Computed values

According to harmonic transition-state theory on r2SCAN+rVV10//rev-vdW-DF2, the elementary step RuO<sub>4</sub>* → RuO<sub>3</sub>* + O* on O-covered Ru(0001) with 9.8 preadsorbed O atoms per nm² (slab cell with a surface area of 1.02 nm²) (remark: the same calculation in rev-vdW-DF2 missed its lab check on clean surfaces' barriers; the saddle has no imaginary mode on a rigid slab; the layer rearranges into a higher form than its reference, and a lower one may exist) has a log10 k<sub>fwd</sub> (s⁻¹) at 200 °C of 11.3, a log10 k<sub>fwd</sub> (s⁻¹) at 300 °C of 11.5, a log10 k<sub>fwd</sub> (s⁻¹) at 400 °C of 11.7, a 300 °C reverse rate constant per site at unit coverages, log10(k/s⁻¹) of 2.3 and a log10 of the probability of reaction per impinging gas molecule at 300 °C, provided the layer does not block it of 0.0.
At the harmonic transition-state theory on r2SCAN+rVV10//rev-vdW-DF2 level, Ir(CH<sub>2</sub>CHCH<sub>2</sub>)* → Ir* + CH<sub>2</sub>CHCH<sub>2</sub>* on the Ir(111) surface (remark: the same calculation in rev-vdW-DF2 missed its lab check on barriers) shows a log10 k<sub>fwd</sub> (s⁻¹) at 200 °C of 0.7, a log10 k<sub>fwd</sub> (s⁻¹) at 300 °C of 2.6, a log10 k<sub>fwd</sub> (s⁻¹) at 400 °C of 4.0 and a 300 °C reverse rate constant per site at unit coverages, log10(k/s⁻¹) of 7.7.
At the harmonic transition-state theory on optB88-vdW//rev-vdW-DF2 level, the H-transfer step from adsorbed CH<sub>2</sub>CH<sub>2</sub>I to the Mo(110) surface, CH<sub>2</sub>CH<sub>2</sub>I* → CH<sub>2</sub>ICH* + H* (remark: the same calculation in rev-vdW-DF2 missed its lab check on barriers; a reactant or product has no intact minimum) shows a log10 k<sub>fwd</sub> (s⁻¹) at 200 °C of 8.8, a log10 k<sub>fwd</sub> (s⁻¹) at 300 °C of 9.6 and a log10 k<sub>fwd</sub> (s⁻¹) at 400 °C of 10.2.
At the harmonic transition-state theory on optB88-vdW//rev-vdW-DF2 level, the reaction Al(hfac)(CH3)* → Al(CH3)* + hfac* on Rh(211) (hfac: hexafluoroacetylacetonate) (remark: the same calculation in rev-vdW-DF2 missed its lab check on barriers) shows a log10 k<sub>fwd</sub> (s⁻¹) at 200 °C of 1.4, a log10 k<sub>fwd</sub> (s⁻¹) at 300 °C of 3.6, a log10 k<sub>fwd</sub> (s⁻¹) at 400 °C of 5.2 and a 300 °C reverse rate constant per site at unit coverages, log10(k/s⁻¹) of 8.9.